Simulation summary

The adsorbed product of the step N-H* + MgCp2 → N-Mg(C5H5)* + CpH on (111) surface of TiN with a full NH overlayer where the next nitrogen layer would lie (θ = 1.08 nm⁻²) was studied in r2SCAN on r2SCAN+rVV10 geometries (remark: an idealized termination; the product may have lower forms), where its Φ_(surface+adsorbate) equals 3.52 eV. Reacted GaMe3 (split into CH3Ga (on Ta) and 2 × CH3 (on Ta)) on pristine tantalum (110) substrate (θ = 0.81 nm⁻²) was studied in r2SCAN on r2SCAN+rVV10 geometries (remark: other products may be lower), where its Φ_(surface+adsorbate) equals 4.19 eV. Within r2SCAN on r2SCAN+rVV10 geometries, adsorbed atomic Br on pristine molybdenum (110) substrate (θ = 0.89 nm⁻²) is found to have a Φ_(surface+adsorbate) of 4.51 eV. Within r2SCAN on r2SCAN+rVV10 geometries, the adsorbed product of the step SiH3(NiPr2) → SiH3* + NiPr2* on pristine copper (111) substrate (θ = 1.14 nm⁻²) (remark: the product may have lower forms) is found to have a Φ_(surface+adsorbate) of 4.01 eV.